Ca5Ga2P4 (Cmce), at 2 GPa / r2SCAN meta-GGA / average DOS within approximately ±0.4 eV of the Fermi level: 0.154 states/eV per atom
Ta2CrFe (Fm-3m) / DFT-LDA / average DOS within approximately ±0.4 eV of the Fermi level: 0.712 states/eV per atom
La2Pt8NiPd (P6/mmm), under biaxial strain of -1% in the (10-10) plane / r2SCAN meta-GGA / average DOS within approximately ±0.4 eV of the Fermi level: 0.672 states/eV per atom / energy difference ΔE with respect to the unstrained lattice: 3.352 meV atom⁻¹ / ⟨σ∥⟩ (tension positive): -3.086 GPa
ordered Ta0.5Nb0.5Co2 (P-3m1), ordered, space group P-3m1, 62% unlike pairs / r2SCAN meta-GGA / average DOS within approximately ±0.4 eV of the Fermi level: 1.200 states/eV per atom / spin polarization near the Fermi level: -16.17 % / maximum local spin moment: 1.753 μB / energy difference ΔE with respect to the P63mc ordered configuration: 0.382 meV atom⁻¹